r²SCAN+rVV10 on rev-vdW-DF2 geometries run on clean Co(0001), ordered monolayer of the phosphonic acid C11H23O3P (R-PO(OH)2 → RPO3H* + ½ H2, R = undec-10-enyl), 1-molecule cell, 3.17 molecules/nm² (remark: not checked against measurements; uncertain by about 0.2 μB) finished: change in the ferromagnetic slab's spin moment on coating = 0.3 μB per molecule